{"compound": "Nb7Au", "space_group": "Im-3m", "method": "DFT-LDA", "ΔH_mix from the Im-3m end members Nb and Au [meV/atom]": -71.45, "VRH Poisson's ratio": 0.336, "polycrystalline longitudinal elastic wave velocity vl [km/s]": 5.404, "vt (polycrystal) [km/s]": 2.686, "elastic-constant Debye temperature TD [K]": 349.8}
{"compound": "Au7Nb", "space_group": "No. 229", "method": "DFT-LDA", "remark": "doubtful: the cell and its end members may not have kept one structure", "ΔH_mix from the Im-3m end members Nb and Au [meV/atom]": 151.1}